Calculated properties

crystal	space group	case	functional	remark	result
melt-quenched amorphous InGaZnO4 (quench rate 3 K/ps)	-	In atom (bonded to 6 O; 2.74 Å from the defect) at interstitial H (charge +1; as a hydroxyl; nearest metals Zn at 2.3 Å, In at 2.7 Å, In at 2.7 Å, In at 2.8 Å and Zn at 3.0 Å)	r2SCAN	such values missed their lab check, which had only other elements; a learned potential made the glass	quadrupole coupling C_Q of ¹¹⁵In 124 MHz; field-gradient asymmetry η 0.77
addition MoO2F2(g) + HI(g) → MoO(OH)F2I(g)	-	-	transition-state theory with Eckart tunneling on ωB97M-V//ωB97X-D3(BJ)	not checked against measurements; may be far slower at low pressure	log10 of the reaction probability per collision (100 °C, high-pressure limit) -12.2; log10 of the reaction probability per collision (200 °C, high-pressure limit) -10.6; log10 of the reaction probability per collision (300 °C, high-pressure limit) -9.4; log10 of the reaction probability per collision (400 °C, high-pressure limit) -8.6
breakup of a free Au(OH) molecule into atomic gold and OH⁻ on electron capture	-	-	PBE0-D3(BJ)//ωB97X-D3(BJ)	not checked against measurements	thermochemical threshold energy at 0 K 0.67 eV
baddeleyite-type hafnium oxide	-	Si-O pair (Si_Hf–O_i), charge +1, spin 1/2, about C1 symmetry, nucleus: O with 1 O at 1.32 Å, 1 Si at 1.83 Å and 1 Hf at 2.68 Å, part of the defect and with the most spin	DD-PBE0 on HSE06 geometries	-	isotropic ¹⁷O hyperfine coupling a -44.2 MHz; axial ¹⁷O hyperfine coupling b (A∥ = a + 2b) -94.9 MHz; net spin on the atom (in its Voronoi cell) 0.516 electrons
the gas-phase reaction Mo(PhMe)2 → Mo(cyclo[C(CH2)CHCHCHCHCH])(PhMe) + H	-	-	a collision-limit estimate on r²SCAN-D4//PBE0-D3(BJ) with Lindemann falloff	not checked against measurements	log10 of an upper bound on the rate constant in s⁻¹ (300 °C, in 100 Pa of N2) -14.0
gallium phosphide (GaP)	#216	in tension along [110], other stresses relaxed	r2SCAN	-	volume change (at 30% tensile strain) 9.9 %; volume change (at 32.5% tensile strain) 8.9 %
aqueous reaction H3PO4 + [Si(OH)3(OB(OH)3)]⁻ → Si(OH)3(OP(O)(OH)2) + [B(OH)4]⁻	-	undissociated molecules at 1 mol/L in pure water, no explicit solvent	LC-ωPBE-D3(BJ)/SMD//B3LYP-D4	checked against only a few measurements	Gibbs energy of reaction at 25 °C 16.2 kJ/mol
gaseous LuBr2⁺	-	singlet, cation of: lutetium dibromide	ωB97X-D3(BJ)	-	Hirshfeld charge on the Lu atom 1.19 e; Hirshfeld charge on each Br atom -0.10 e
gas-phase dissociative electron attachment e⁻ + SeMe(SMe) → Se(SMe) + CH3⁻	-	-	r²SCAN-D4//ωB97X-D3(BJ)	not checked against measurements	thermochemical threshold energy at 0 K 2.16 eV
chlorinated (0001) face of α-phase Al2O3 with surface densities of 5.1 nm⁻² for terminal Cl and 5.1 nm⁻² for μ-OH	-	etch step *AlCl + HCl(g) → *AlCl-Cl + H (on 1 Cl) (HCl splitting its H-Cl bond), 1.37 nm² cell	r²SCAN+rVV10	-	zero-point correction to the activation barrier (from the adsorbed state) -0.06 eV; zero-point correction to the transition-state energy (relative to the separated reactants) -0.02 eV; zero-point correction to the adsorption energy before reaction 0.04 eV
planar-constrained hexagonal h-AlN with 41.7% of the cations replaced by Lu	-	stress-free, one quasi-random Al28Lu20N48 cell	LDA	not checked against measurements	energy relative to the wurtzite phase 93.5 meV per formula unit
Au	Fm-3m	Cd on Au's site at the intrinsic stacking fault on (111)	r²SCAN (VASP)	this method missed its lab check	change in the fault energy per 1% of sites (estimated for a dilute random solution) -2.2 mJ/m²
gaseous TaF4(SMe)	-	name: tetrafluoro(methanethiolato)tantalum	ωB97M-V without VV10//ωB97X-D3(BJ)	-	dipole moment 2.30 D
gas-phase reaction Se(OMe)2 → SeH(OMe) + HCHO	-	-	PBE0-D3(BJ)	not checked against measurements	reaction enthalpy at 298 K 48.8 kJ/mol; reaction entropy at 298 K and 1 bar 163 J/(mol K)
C11b MoSi2(110) / about 10 Å of melt-quenched TaN / C11b MoSi2(110) junction	-	the lowest in energy of 3 small samples, listed from the bottom up, close-packed rows parallel	RPBE	the same calculation in r2SCAN missed its lab check; a learned potential made the glass	rigid work of separation (at the weakest rigid cut) 3.33 J/m²; relaxed work of separation (at the weakest rigid cut) 2.10 J/m²; rigid work of separation (between the lower MoSi2 and the TaN) 3.95 J/m²; rigid work of separation (between the TaN and the upper MoSi2) 3.33 J/m²
F atom elimination from SiF2 upon gas-phase electron capture to leave the SiF⁻ anion	-	-	CCSD(T)//ωB97X-D3(BJ)	not checked against measurements	thermochemical threshold energy at 0 K 5.79 eV
bare Co(0001) against SiOCH (modelled by methylated amorphous SiO2 with 2.8 Si-CH3 and 1.4 OH per nm²)	-	initial uptake of bis(ethylcyclopentadienyl)ruthenium after the inhibitor aniline (100 Pa; a full layer wherever it stays), precursor at 10 Pa	transition-state theory on optB88-vdW//r²SCAN+rVV10 (no better than guessing on published processes)	r2SCAN+rVV10 missed its lab check on sticking probabilities; first steps on ideal surfaces, not a film's selectivity; one patch of a glass that a learned potential made; the limits are for a further step that takes 1 s or no time; the slab may have a lower form; this approach missed its lab check on selectivity; uptake on Co(0001) may be too high; uptake on SiOCH is rough	lower limit of log10 of the uptake rate on Co(0001) over that on SiOCH (150 °C) 9.9; upper limit of log10 of the uptake rate on Co(0001) over that on SiOCH (150 °C) 13.6
clean Ru(0001) surface	-	band of the antisymmetric C-H stretch of CH3 bonded to C (2 modes per cell) at the reacting site before the step Et* + H* → C2H6 (earlier: C2H6 dissociates at a bond to H), 1.0 nm² cell	r²SCAN+rVV10	such values missed their lab check in r2SCAN+rVV10	harmonic wavenumber of the band's lowest mode 3074 cm-1; harmonic wavenumber of the band's highest mode 3108 cm-1
bulk LaF3 crystal	P-3c1	etch reaction LaF3(s) + PMe3(g) → LaF3(PMe3)(g)	rev-vdW-DF2//r²SCAN+rVV10	only r2SCAN+rVV10 has a lab check's verdict	overall reaction energy per atom removed 3.11 eV
amorphous In-Zn oxide (In:Zn = 2:1)	-	In atom (neighbours O at 2.07, 2.11, 2.13, 2.21, 2.24 and 2.35 Å; nearest metal Zn at 3.06 Å; 2.6 Å from the defect) at interstitial H (charge +1; as a hydroxyl; nearest metals Zn at 2.3 Å, In at 2.6 Å, In at 2.6 Å, Zn at 2.6 Å and In at 2.9 Å)	r2SCAN	not checked against measurements; a learned potential made the glass; without the cell's charged background, about 0.2 eV higher per unit of positive charge; with the core hole its sign may differ	initial-state In 1s binding-energy shift (relative to its element's mean in the defect-free film) -0.30 eV; initial-state In 1s binding-energy shift (relative to the same atom without the defect) -0.19 eV
diamond cubic silicon	-	Au-In pair (Au_Si–In_Si), charge -2	r2SCAN	such values missed their lab check; one k-point can split like atoms by about 0.3 eV; the frozen core may make Si's shifts 10 to 20% too large	initial-state Si 2p binding-energy shift from the perfect crystal (one atom 2.8 Å from the defect's centre) -1.06 eV; initial-state Si 2p binding-energy shift from the perfect crystal (mean over 2 atoms 2.9 Å from the defect's centre) -1.08 eV; initial-state Si 2p binding-energy shift from the perfect crystal (mean over 2 atoms 3.2 Å from the defect's centre) -0.85 eV; initial-state Si 2p binding-energy shift from the perfect crystal (one atom 3.3 Å from the defect's centre) -0.88 eV; initial-state Si 2p binding-energy shift from the perfect crystal (mean over 2 atoms 4.0 Å from the defect's centre) -0.67 eV; initial-state Si 2p binding-energy shift from the perfect crystal (mean over 2 atoms 4.2 Å from the defect's centre) -0.55 eV
amorphous Ga-Zn oxide (Ga:Zn = 1:1)	-	Ga atom (neighbours O at 1.87, 1.92, 1.99 and 2.21 Å; nearest metal Ga at 2.89 Å; 1.8 Å from the defect) with the most spin in its sphere at an O vacancy (charge +1; the missing O was bonded to 2 Ga and 1 Zn; nearest metals Ga at 1.8 Å, Zn at 2.0 Å, Ga at 2.7 Å, Ga at 3.5 Å and Ga at 3.6 Å)	r2SCAN	not checked against measurements; a learned potential made the glass; this method's Ga and In couplings were 30 to 70% too small in two measured radicals; the isotropic part lacks core polarization; this form is never the stable one in HSE06	isotropic ⁶⁹Ga hyperfine coupling 2671 MHz; principal ⁶⁹Ga hyperfine value (smallest in size) 2598 MHz; principal ⁶⁹Ga hyperfine value (middle in size) 2600 MHz; principal ⁶⁹Ga hyperfine value (largest in size) 2816 MHz
cyclo[CCHCH(O)CHCH](ads) → CHCH(O)CHCHC(ads) on W(110)	-	-	optB88-vdW//rev-vdW-DF2	the same calculation in rev-vdW-DF2 missed its lab check	activation barrier from the adsorbed reactant 0.42 eV
gas-phase ion-pair formation e⁻ + BCl2(OMe) → BCl(OMe)⁺ + Cl⁻ + e⁻	-	-	CCSD(T)//ωB97X-D3(BJ)	not checked against measurements	thermochemical threshold energy at 0 K 8.19 eV
ferroelectric orthorhombic zirconia	-	Pt dopant on a Zr site (Pt_Zr)	HSE06	the carriers may be the host's own; a charge may not be stable; a further charge may be stable	highest stable charge 2 e
amorphous indium gallium zinc oxide with an atomic ratio of In:Ga:Zn = 2:1:1	-	Zn atom (bonded to 5 O at 1.98 to 2.26 Å), defect-free, quenched sample 4	HSE06 on r²SCAN geometries	such values missed their lab check; a learned potential made the glass	quadrupole coupling C_Q of ⁶⁷Zn -14.1 MHz
dissociative ionization of gas-phase MoCl4Br by electron impact to give MoCl4⁺ + Br + 2e⁻	-	-	r²SCAN-D4//ωB97X-D3(BJ)	not checked against measurements	thermochemical threshold energy at 0 K 10.12 eV
cyclo[CCCCH(O)CHCH](ads) → CCHCHCH(O)CC(ads) on Mo(321)	-	-	rev-vdW-DF2	not checked against measurements	reaction energy (each species adsorbed separately) -0.53 eV
Si_Al in RuAl(110) (top surface layer, Al/Ru-terminated)	-	-	BEEF-vdW on rescaled rev-vdW-DF2 geometries	the same calculation in rev-vdW-DF2 missed its lab check on pure metals	substitution energy (Si taken from solid Si, Al returned to solid Al) -0.40 eV; segregation energy (from the like site 4.2 Å deep, negative if this site is favored) -0.07 eV
N out-diffusion at the Al-terminated θ-CuAl2(001) surface	-	1.4 N atoms/nm², from its most stable site 2.15 to 5 Å deep to that up to 2.15 Å deep	RPBE on rescaled rev-vdW-DF2 geometries	not checked against measurements	overall barrier (without zero-point energy) 1.15 eV
Ti replacing In, plus added H, near the interface of an amorphous Al2O3 layer on amorphous In3GaZn2O8	-	2.3 Å into the amorphous In3GaZn2O8 from interface 1	HISS	one site in one model; shallow levels aren't counted	stable charge across the gap of amorphous In3GaZn2O8 2 e
a-Si3N4 surface bearing 4.3 NH2 groups and 4.3 NH groups per nm²	-	bis(ethylcyclopentadienyl)ruthenium adsorbed on a full inhibitor layer of pivalic acid (bound by tBuCOOH + NH2* → C5H9O2* + NH3; 3.4 per nm²), less one molecule per cell,, 1.16 nm² cell	r²SCAN+rVV10	not checked against measurements; one patch of a glass that a learned potential made; the slab has a lower form	molecular adsorption energy (negative if bound) -0.84 eV